Task: estimate the PBE0@PBE result for Ba3ZrHf2O9 in P4/mmm (on the lattice of Pb3ZrHf2O9).
Answer: computed band gap 6.02 eV

Task: estimate the PBE0 result for Mn2SeSO8 in Amm2 (spins alternating (100) planes).
Answer: computed band gap 4.93 eV

Q: What does rSCAN give for Sr₂ZrTiO₆ in Fm-3m, cubic?
A: The computed band gap is 2.89 eV.

Q: What does hybrid DFT (HSE06) give for Ba2SbVO6 in P4/mmm?
A: The computed band gap is 0.00 eV.

Q: What does DFT (LDA) give for Hf₂CN in R-3m, rhombohedral (+1% (11-20) biaxial strain)?
A: The computed band gap is 0.00 eV.

Task: estimate the r2SCAN+rVV10 result for ordered Hf₀.₅Ti₀.₅O₂ in I-4m2, tetragonal.
Answer: computed band gap 2.55 eV
In experiments on Hf0.5Ti0.5O2 (orthorhombic, Pbcn), the optical gap is 3.42 eV (film, as deposited, indirect allowed transition, XPS Hf:Ti 0.48:0.52, optical absorption).

Task: estimate the hybrid DFT (HSE06) result for PbHgSeTe in P63mc (+1.6% biaxial strain in the (0001) plane).
Answer: computed band gap 0.78 eV

Task: estimate the DFT-PBE result for GaB2N2P in P3m1 (at 4 GPa).
Answer: computed band gap 0.67 eV